First-principles data

Calculations on a surface Mo atom (bonded to O and 10 Mo, and to C of the adsorbate; 1.1 Å below the adsorbate-free surface's top heavy atom) beside intact adsorbed CF2 on Mo(110) with one threefold-site O atom per two top-layer Mo atoms (2×1 periodicity) (θ = 0.89 nm⁻²) with PBEsol ΔSCF on r2SCAN+rVV10 geometries (remark: its lab check passed, but had no case like this) yield a Mo 3d5/2 core-level binding energy relative to EF (calibrated against one experimental peak) of 227.93 eV and a ΔBE(Mo 3d5/2) vs. the substrate peak of 0.03 eV.